{"formula": "intermetallic La₃Pd", "sg": "Pnma", "case": "(100) surface, 7.2 Å film", "xc": "hybrid DFT (HSE06)", "work function [eV]": 2.82}
{"formula": "intermetallic Ca₂Pd₃Bi", "sg": "R3̄m", "xc": "DFT-PBEsol", "density of states within about 0.4 eV of the Fermi energy [states/eV per atom]": 0.455, "Hill-averaged shear modulus GH [GPa]": 33.57, "Hill-averaged Young's modulus [GPa]": 89.35, "stiffness matrix element C11 [GPa]": 140.4, "stiffness matrix element C12 [GPa]": 51.59, "stiffness matrix element C13 [GPa]": 64.85}
{"formula": "B₇P₃As₂Sb₂", "sg": "R3m", "case": "Te at the Sb position (Te_Sb) (site 2 of 2), 1 in 8", "xc": "DFT (r2SCAN)", "length of lattice vector a [angstrom]": 3.407, "lattice parameter c [angstrom]": 58.62, "⟨dNN⟩ (dopant site, 4-fold coordination) [angstrom]": 2.196, "volume change per atom [%]": -0.061}
{"formula": "Hf₃N₄ (hafnium nitride)", "sg": "C2/m", "case": "(001) surface, 5.4 Å film", "xc": "HSEsol", "IP [eV]": 5.59}
{"formula": "InAl₄N₅ (indium aluminum nitride)", "sg": "I4̄", "case": "(100) surface, 10.6 Å film", "xc": "hybrid DFT (HSE06)", "surface energy per unit area [J/m²]": 3.55}
{"formula": "Al2S3", "sg": "C2/m", "case": "(100) surface, 14.9 Å film", "xc": "LAK", "electron affinity [eV]": 4.12}
{"formula": "Nb₂WReSe₈ (niobium tungsten rhenium selenide)", "sg": "Pmm2", "case": "neutral Se-site vacancy (V_Se) (site 3 of 4), 24-atom cell", "xc": "r2SCAN+rVV10", "mean radial displacement of the defect's first coordination shell (positive outward) [angstrom]": 0.019, "maximum atomic displacement in the host lattice [angstrom]": 0.130}
{"formula": "Sr2PtNSb", "sg": "P4/mmm", "xc": "hybrid DFT (HSE06)", "density of states within about 0.4 eV of the Fermi energy [states/eV per atom]": 0.200}
{"formula": "CsY₂TlSe₄ (cesium yttrium thallium selenide)", "sg": "P6̄m2", "xc": "DFT-PBEsol", "formation enthalpy [eV atom⁻¹]": -1.56}
{"formula": "CaAg₂GeS₄", "sg": "I222", "xc": "hybrid DFT (HSE06)", "calculated energy band gap [eV]": 1.29}
{"formula": "Mg2MoWSe8", "sg": "P2", "xc": "TM", "density of states within about 0.4 eV of the Fermi energy [states/eV per atom]": 0.347}
{"formula": "MoPAs", "sg": "C2/m", "case": "(110) surface, 8.9 Å film", "xc": "hybrid DFT (HSE06)", "work function [eV]": 4.83}
{"formula": "intermetallic Ir₂PdGa₃", "sg": "P4/mmm", "case": "(110) surface, 10.3 Å film", "xc": "PET-OMat-S (machine-learned potential)", "surface energy per unit area [J/m²]": 1.16}
{"formula": "Ti2Co2Ni2GaAl", "sg": "P-4m2", "case": "neutral Co-on-Ga antisite, 32-atom cell", "xc": "r2SCAN+rVV10", "density of states within about 0.4 eV of the Fermi energy [states/eV per atom]": 0.389, "spin polarization near EF [%]": 29.44, "M_tot per cell [μ_B]": 17.97, "maximum spin magnetic moment on a single atom [μ_B]": 2.101}
{"formula": "Hf₄AuGeN₂", "sg": "P6̄m2", "case": "(112̄0) surface, 6.4 Å film", "xc": "DFT-PBEsol", "remark": "doubtful", "density of states within about 0.2 eV of the Fermi energy [states/eV per atom]": 0.547}
{"formula": "intermetallic La₄RuGa₂", "sg": "P1", "case": "neutral Ru-on-La antisite defect (Ru_La) (site 4 of 8), 28-atom cell", "xc": "DFT (r2SCAN)", "remark": "doubtful: a reported test of magnetic order or of stability may not show what is said of it", "density of states within about 0.4 eV of the Fermi energy [states/eV per atom]": 0.789}
{"formula": "Hf5SSe8Te", "sg": "Cm", "case": "sheet, 2 layers", "xc": "r2SCAN+D3(BJ)", "cleavage energy [J/m²]": 0.34}
{"formula": "Mo2Ru3Ni", "sg": "P3m1", "case": "(11-20) surface, 5.4 Å film", "xc": "DFT (r2SCAN)", "calculated energy band gap [eV]": 0.00}
{"formula": "Li₂BaMnV₂O₈", "sg": "P3̄", "case": "neutral Li-site vacancy (v_Li), 42-atom cell, from the pure elements", "xc": "DFT-PBEsol", "E_form [eV]": 2.73}
{"formula": "K₂HgTe₂ (potassium mercury telluride)", "sg": "Ibam", "case": "Sb at the Te position (Sb_Te), 1 in 12", "xc": "optPBE-vdW", "calculated E_LUMO − E_HOMO [eV]": 0.126}
{"formula": "intermetallic Fe₂Co₂Ni", "sg": "R3m", "xc": "MACE-MPA-0 (machine-learned potential)", "remark": "without LO-TO splitting", "highest phonon wavenumber at q = 0 (without LO–TO splitting) [cm⁻¹]": 225}
{"formula": "Si₃Ge₂C₃", "sg": "C2", "xc": "PET-OMAD-S+D3(BJ) (machine-learned potential)", "bulk modulus [GPa]": 158}
{"formula": "BaHfWN4", "sg": "P21/m", "case": "(110) surface, 7.9 Å film", "xc": "HSE12", "IP [eV]": 4.52}
{"formula": "intermetallic Ag₄Cu", "case": "slab cut parallel to the (001) plane, about 11 Å thick ({103} on the underlying tetragonal axes), with Au for the outermost Ag", "xc": "BEEF-vdW", "density of states within about 0.2 eV of the Fermi energy [states/eV per atom]": 0.275}